NH₂N(ads) → NHN(ads) + H(ads) on the Mo(110) surface; r2SCAN+rVV10//rev-vdW-DF2 (remark: the same calculation in rev-vdW-DF2 missed its lab check); activation energy from the adsorbed reactant 1.14 eV
dissociation step *Ru(PF₃)₅ → *Ru(PF₃)₄ + *PF₃ on N/Ru(0001) with 3.8 N atoms per nm² already on the surface, 1.59 nm² cell; r2SCAN+rVV10//rev-vdW-DF2 (remark: the same calculation in rev-vdW-DF2 missed its lab check on clean surfaces' barriers; the barrier may be too high, as the path starts above the reactants' lowest state; further bonds break past the saddle); activation energy from the adsorbed reactant 0.95 eV; apparent activation energy relative to the gas-phase reactant 0.02 eV